Computed values

Compound & Symmetry & System & Functional & Remark & Result \\
\hline
Mo3W5 & I-4m2 & - & r²SCAN & - & resistivity from phonons at 300 K (in the basal plane) 5.955 μΩ cm; resistivity from phonons at 300 K (along c) 5.900 μΩ cm; electron-phonon coupling constant λ 0.314; electrons' mean free path at 300 K 15.41 nm \\
GeSi$_{10}$C & P3m1 & +1.5% biaxial strain in (11$\bar{2}$0), no Poisson relaxation & GFN1-xTB (tight binding) & - & lowest optical phonon at the zone centre (negative if imaginary) 43.09 cm⁻¹ \\
Li$_{2}$RbPSe$_{2}$S$_{2}$ & Fmm2 & - & TPSSh & doubtful: it includes the strain energy of another functional's geometry & energy of mixing from Li2RbPS4 and Li2RbPSe4 in the I-42m structure 3.990 meV/atom \\
ZnCd$_{2}$Se$_{3}$ & I2$_{1}$2$_{1}$2$_{1}$ & - & HISS & doubtful: it includes the strain energy of another functional's geometry & energy of mixing from ZnSe and CdSe in the P6222 structure 12.24 meV/atom \\